DFT results

crystal, space group, theory, remark, result
FeErSi, "P4/nmm, tetragonal", r2SCAN, 4f moments left out; the magnetic order is undecided, highest magnetic moment on any atom 2.76 Bohr magnetons; spontaneous magnetization 0.64 T; absolute spin polarisation at the Fermi level 9 %; energy advantage of parallel spin alignment over the best alternative arrangement 0.0 meV per magnetic atom
FeCaF5, "P21/c, monoclinic", r2SCAN, -, highest magnetic moment on any atom 3.96 Bohr magnetons; spontaneous magnetization 0.00 T; energy advantage of parallel spin alignment over the best alternative arrangement -51 meV per magnetic atom
Ir2InO6, "P21/m, monoclinic", r2SCAN, -, highest magnetic moment on any atom 0.20 Bohr magnetons; spontaneous magnetization 0.00 T; energy advantage of parallel spin alignment over the best alternative arrangement -4 meV per magnetic atom
InGd3O6, "Ia-3, cubic", r²SCAN+rVV10, -, highest magnetic moment on any atom 6.84 Bohr magnetons; spontaneous magnetization 0.00 T; energy advantage of parallel spin alignment over the best alternative arrangement -5 meV per magnetic atom
TiVO3, R-3, r²SCAN+U, -, highest magnetic moment on any atom 2.06 Bohr magnetons; spontaneous magnetization 0.00 T; energy advantage of parallel spin alignment over the best alternative arrangement -211 meV per magnetic atom
V3BaO8, "P21/m, monoclinic", r²SCAN+U, -, highest magnetic moment on any atom 0.68 Bohr magnetons; spontaneous magnetization 0.00 T; energy advantage of parallel spin alignment over the best alternative arrangement -2 meV per magnetic atom
V3LiO6, "R3, rhombohedral", r2SCAN, -, highest magnetic moment on any atom 1.23 Bohr magnetons; spontaneous magnetization 0.49 T; energy advantage of parallel spin alignment over the best alternative arrangement 36 meV per magnetic atom
Sn7Fe3, "Im-3m, cubic", r2SCAN, -, highest magnetic moment on any atom 2.57 Bohr magnetons; spontaneous magnetization 0.00 T; absolute spin polarisation at the Fermi level 0.00 %; energy advantage of parallel spin alignment over the best alternative arrangement -30 meV per magnetic atom
NiTcTi2, "Fm-3m, cubic", r2SCAN, -, highest magnetic moment on any atom 0.41 Bohr magnetons; spontaneous magnetization 0.00 T; absolute spin polarisation at the Fermi level 0.00 %; energy advantage of parallel spin alignment over the best alternative arrangement -5 meV per magnetic atom
ZnFeCrO4, Imma, r²SCAN+U, -, highest magnetic moment on any atom 4.00 Bohr magnetons; spontaneous magnetization 0.32 T; energy advantage of parallel spin alignment over the best alternative arrangement -39 meV per magnetic atom
VAlO3, "R-3, rhombohedral", r²SCAN+U, the magnetic order is undecided, highest magnetic moment on any atom 1.49 Bohr magnetons; spontaneous magnetization 0.00 T
TaFeMn2O6, "R3, rhombohedral", r2SCAN, -, highest magnetic moment on any atom 4.03 Bohr magnetons; spontaneous magnetization 0.52 T; energy advantage of parallel spin alignment over the best alternative arrangement -197 meV per magnetic atom
NaTiF4, Pbcn, r²SCAN+U, -, highest magnetic moment on any atom 0.69 Bohr magnetons; spontaneous magnetization 0.00 T; energy advantage of parallel spin alignment over the best alternative arrangement -6 meV per magnetic atom
rock-salt VN, Fm-3m, r2SCAN, -, highest magnetic moment on any atom 1.05 Bohr magnetons; spontaneous magnetization 0.00 T; absolute spin polarisation at the Fermi level 0.00 %; energy advantage of parallel spin alignment over the best alternative arrangement -141 meV per magnetic atom
Sr2MnTeO6, P21/c, r2SCAN, -, highest magnetic moment on any atom 4.10 Bohr magnetons; spontaneous magnetization 0.00 T; energy advantage of parallel spin alignment over the best alternative arrangement -50 meV per magnetic atom
FeIr2, Immm, r2SCAN, -, highest magnetic moment on any atom 3.00 Bohr magnetons; spontaneous magnetization 0.74 T; absolute spin polarisation at the Fermi level 15 %; energy advantage of parallel spin alignment over the best alternative arrangement 45 meV per magnetic atom